Formula; Symmetry; System; Functional; Remark; Result; lab value
trigonal C2 Si1 Ta1; No. 156; neutral C vacancy (site 6 of 6), 36-atom supercell, elemental reference states; GGA-PBE; -; defect formation enthalpy ΔH_f 1.14 eV; -
(100) tetragonal Cl1 Fe1 O3 Sr2 surface; No. 129; slab thickness = 3.9 Å; GGA-PBEsol; not the ground state; electron affinity 3.88 eV; -
(11-20) trigonal C1 N2 Nb2 W1 surface; No. 156; slab thickness = 7.4 Å; r2SCAN meta-GGA; -; work function Φ 4.28 eV; -
(110) tetragonal Ru1 Ta2 W1 surface; No. 123; slab thickness = 11.2 Å; r2SCAN+SOC; -; DOS within ~0.2 eV of E_F 0.660 states/eV per atom; -
Hg2SeTe; Pmc21; (010) surface, 7.7 Å film; PET-OMat-S (machine-learned potential); -; surface energy 0.08 J/m2; -
(110) tetragonal ordered Rb0.5K0.5Cl surface; No. 123; slab thickness = 9.4 Å; GGA-PBEsol; -; IP 6.06 eV; -
ZnO (zinc(II) oxide); -; -; HSE03; -; "computed width of the largest electronic gap close to E_F 2.308 eV; computed gap between the highest occupied and lowest unoccupied levels 2.308 eV"; band gap = 3.3 eV (298 K)
(110) tetragonal ordered Sn0.25Si0.25Ge0.5 surface; No. 122; 6.2 Å film with H-terminated surfaces; HSE06@PBE; -; IP 5.02 eV; -
(11-20) rhombohedral Ge4 Se1 Sn1 Te4 surface; No. 160; slab thickness = 8.4 Å; GGA-PBEsol; -; electron affinity 4.12 eV; -
Al1 Na1 Si1; -; slab model of the (100) surface, ~8 Å thick, outermost Al replaced by Tl; PBE+D3(BJ); -; work function Φ 3.66 eV; -
WMoS2Te2; P-6m2; neutral H interstitial, 24-atom cell; rev-vdW-DF2; doubtful; "net μ_spin per cell 0.001 Bohr magnetons; largest on-site spin moment 0.000 Bohr magnetons"; -
rhombohedral LiBiO3 (lithium bismuthate); No. 167; (11-20)-oriented surface, slab thickness = 5.4 Å; SevenNet-0+D3(BJ) (machine-learned potential); -; surface energy 1.16 J/m2; -
rhombohedral Al1 In1 Mg1 O4; No. 160; substitutional Pb on the Al site, substitution level 1/4; PET-OMat-S+D3(BJ) (machine-learned potential); -; substitutional energy 6.80 eV; -
trigonal C3 Nb1 Si2; No. 156; neutral interstitial Nb, periodic cell with 24 atoms; GGA-PBE; -; DOS within ~0.4 eV of E_F 0.256 states/eV per atom; -
rhombohedral Hf2 Se6 Zr1; No. 148; -; PBE+D3(BJ); -; volume per atom 24.3 Å³ per atom; -
InAs (indium(III) arsenide); -; slab model of the (110) surface, ~9 Å thick; PBE+D3(BJ); -; electron affinity 4.01 eV; -